DFT-r2SCAN predicts that La4IrCu2Si3HCl (space group P3m1) (remark: the magnetic order is undecided) has a magnetic moment of 0.05 μB per atom.
r²SCAN+rVV10 gives CsYIr4Ge4 (space group P4/mmm) a magnetic moment of 0.00 μB per atom.
r²SCAN+rVV10 gives NaHf4Cu2Si4As2Te2Cl (space group I4/mmm) a magnetic moment of 0.00 μB per atom.
DFT-r2SCAN gives KZr2O2N (space group R-3m) a magnetic moment of 0.05 μB per atom.
DFT-r2SCAN predicts that cubic zinc peroxide has a magnetic moment of 0.00 μB per atom.
r²SCAN+rVV10 gives Ba2BeAlO3N (space group C2/m) a magnetic moment of 0.00 μB per atom.
DFT-r2SCAN predicts that Ba3Nb2VO9 (barium niobium vanadium oxide) (space group P63mc) has a magnetic moment of 0.00 μB per atom.
DFT-r2SCAN gives HfGaSn (space group P4/nmm) a magnetic moment of 0.00 μB per atom.
DFT-r2SCAN predicts that Cu3Au4Al7O14 (copper gold aluminum oxide) (space group R-3m) has a magnetic moment of 0.00 μB per atom.
DFT-r2SCAN predicts that Zr4O (space group R-3m) (remark: the magnetic order is undecided) has a magnetic moment of 0.09 μB per atom.
DFT-r2SCAN predicts that intermetallic MnCo2Zn (space group Fm-3m) has a magnetic moment of 0.00 μB per atom.
DFT-r2SCAN gives intermetallic Pt2Ga3 (space group P-3m1) a magnetic moment of 0.00 μB per atom.
DFT-r2SCAN gives BaCuScTe3 (barium copper scandium telluride) (space group Cmcm) a magnetic moment of 0.00 μB per atom.
DFT-r2SCAN predicts that Ba8La4Cu3O6N6 (space group Immm) has a magnetic moment of 0.00 μB per atom.
r²SCAN+rVV10 gives KAgSc2O4 (space group P-3m1) a magnetic moment of 0.00 μB per atom.
DFT-r2SCAN gives Cs4Sc3O6 (space group P-31m) (remark: the magnetic order is undecided) a magnetic moment of 0.08 μB per atom.
DFT-r2SCAN gives Nd4TeSe5 (space group I-4) (remark: 4f moments left out) a magnetic moment of 0.00 μB per atom.
r²SCAN+rVV10 predicts that La (space group I-43m) has a magnetic moment of 0.00 μB per atom.
DFT-r2SCAN gives Ni2GaGeSi2 (space group R3m) a magnetic moment of 0.00 μB per atom.
DFT-PBEsol gives Ca3Hf6N8 (calcium hafnium nitride) (space group P-3m1) a magnetic moment of 0.00 μB per atom.
r²SCAN+rVV10 predicts that Zn3Te4 (zinc telluride) (space group C2/c) has a magnetic moment of 0.00 μB per atom.
DFT-PBEsol gives intermetallic ThMo2 (space group Fd-3m) a magnetic moment of 0.00 μB per atom.
DFT-r2SCAN gives GaTi15O32 (gallium titanium oxide) (space group C2) (remark: the magnetic order is undecided) a magnetic moment of 0.02 μB per atom.
DFT-r2SCAN gives InAlSiS4 (space group I222) a magnetic moment of 0.00 μB per atom.